{"formula": "Ge(110), with one H on each top Ge atom, after replacing 0.7 H per nm² by Cl", "case": "removal of one surface atom as GeCl(g), 1.36 nm² cell", "xc": "RPBE//r2SCAN+rVV10", "remark": "not checked against measurements; an upper bound", "energy cost of removal at the easiest site found, with any ligands abstracted from the surface [eV]": 3.21}
{"formula": "4H-SiC(000-1), with one H on each top C atom, after adsorbing 6.1 H per nm²", "case": "removal of one surface atom as SiH3(g), 0.98 nm² cell", "xc": "HSE06//r2SCAN+rVV10", "remark": "not checked against measurements; a rebuilt layer, which a real surface needn't reach; an upper bound; on the hexagonally stacked one of this polytype's two terraces", "energy cost of removal at the easiest site found, with any ligands abstracted from the surface [eV]": 3.34}
{"formula": "reconstructed clean C54-TiSi2(001) after adsorption of 0.6 O per nm²", "case": "removal of one surface atom as SiO(g), surface area of 1.57 nm² per cell", "xc": "r2SCAN+rVV10", "remark": "not checked against measurements; a rebuilt layer, which a real surface needn't reach; an upper bound", "energy cost of removal at the easiest site found, with any ligands abstracted from the surface [eV]": 4.40}
{"formula": "GaN(0001), with three F for every four top Ga atoms, after replacing 3.8 N per nm² by 3 F each", "case": "removal of one surface atom as GaF3(g), surface area of 1.05 nm² per cell", "xc": "HSE06//r2SCAN+rVV10", "remark": "not checked against measurements; a rebuilt layer, which a real surface needn't reach; an upper bound; the polar slab has an unscreened field", "energy cost of removal at the easiest site found, with any ligands abstracted from the surface [eV]": 2.20}
{"formula": "initially bare CoSi2(111), ending in a Si-Co-Si trilayer, after adsorbing 16.4 Br per nm²", "case": "removal of one surface atom as Co(g), 1.10 nm² cell", "xc": "RPBE//r2SCAN+rVV10", "remark": "not checked against measurements; a rebuilt layer, which a real surface needn't reach; an upper bound; r2SCAN+rVV10's magnetism here may be an artefact", "energy cost of removal at the easiest site found, with any ligands abstracted from the surface [eV]": 5.09}
{"formula": "Al(100) slab, initially bare, with I surface coverage of 3.1 atoms per square nanometre", "case": "removal of one surface atom as AlI3(g), surface area of 1.27 nm² per cell", "xc": "rev-vdW-DF2//r2SCAN+rVV10", "remark": "not checked against measurements; a rebuilt layer, which a real surface needn't reach; an upper bound", "energy cost of removal at the easiest site found, with any ligands abstracted from the surface [eV]": 1.89}
{"formula": "H-terminated Si(110) (one H per top Si atom) with 3.2 HCl per nm² adsorbed", "case": "removal of one surface atom as SiCl4(g), surface area of 1.25 nm² per cell", "xc": "HSE06//r2SCAN+rVV10", "remark": "not checked against measurements; a rebuilt layer, which a real surface needn't reach; an upper bound", "energy cost of removal at the easiest site found, with any ligands abstracted from the surface [eV]": -0.03}
{"formula": "rearranged form of hydroxylated tetragonal SrTiO3(001), SrO-ended, with OH that bridge two Sr and lattice OH, after adsorbing 3.3 HCl per nm²", "case": "removal of one surface atom as H2O(g), 1.21 nm² cell", "xc": "RPBE//r2SCAN+rVV10", "remark": "not checked against measurements; a rebuilt layer, which a real surface needn't reach; an upper bound", "energy cost of removal at the easiest site found, with any ligands abstracted from the surface [eV]": 0.31}